Calculated properties

Compound, Space group, System, Method, Remark, Result
Al3Pd2, P-3m1, "N at a vacancy of Pd near Pd on Al's site, replacing one 1a Al atom", RPBE + defect scattering theory, not checked against measurements; probably only metastable against splitting into two defects, residual resistivity in the dilute limit (averaged over directions) 39.5 μΩ cm per at.%
gaseous SiMe2(SiMe3), -, name: dimethyl(trimethylsilyl)silicon, binary-encounter-Bethe (BEB) theory on G0W0 levels//ωB97X-D3(BJ), not checked against measurements, total electron-impact ionization cross section at 8 eV 0.173 Å²; total electron-impact ionization cross section at 10 eV 0.702 Å²; total electron-impact ionization cross section at 12 eV 1.80 Å²; total electron-impact ionization cross section at 15 eV 4.37 Å²; total electron-impact ionization cross section at 20 eV 10.3 Å²; total electron-impact ionization cross section at 30 eV 18.1 Å²
layered hexagonal (held flat) AlN with Zn on 4.17% of the cation sites and O on 4.17% of the anion sites, -, "stress-free, one quasi-random Al46Zn2N46O2 cell", r2SCAN+rVV10, not checked against measurements, energy relative to the wurtzite phase 220.7 meV per formula unit
gaseous TaCl2Br3, -, name: tribromodichlorotantalum, G0W0@ωB97X-D3(BJ)//ωB97X-D3(BJ), not checked against measurements, "binding energy of occupied level 13 (counted from the highest, with levels of like energy grouped) 24.6 eV; binding energy of occupied level 14 (counted from the highest, with levels of like energy grouped) 25.0 eV; binding energy of occupied level 15 (counted from the highest, with levels of like energy grouped) 25.5 eV"